Calculated properties

We ran PBEsol on Y$_4$In$_2$O$_9$ [Cm] and found that its maximum phonon frequency at Γ (simulation cell) is 610.8 cm-1.

We ran RS-DDH+SOC on CaZnSSe [P$\bar{4}$m2] and found that its calculated E$_g$ (direct) is 3.083 eV.